{"formula": "4H-SiC", "sg": "P63mc", "case": "Cu on C's site, 4H polytype, quasi-cubic (k) C site, charge +3, Cu relaxed off the site, no free-carrier scattering, 1e20 defects/cm³, averaged over directions", "xc": "PBEsol (partly with r2SCAN force constants) + T-matrix and Boltzmann transport", "remark": "the same calculation in r2SCAN missed its lab check on dopants that give free carriers; the defect's scattering is probably a little low; may not be converged in the phonon mesh; from a small supercell, whose images affect the defect strongly", "phonon thermal conductivity at 300 K with mean free paths limited to 20 nm by boundary scattering [W/(m K)]": 22.2, "phonon thermal conductivity at 300 K with mean free paths limited to 100 nm by boundary scattering [W/(m K)]": 43.8, "phonon thermal conductivity at 300 K with mean free paths limited to 1000 nm by boundary scattering [W/(m K)]": 69.7}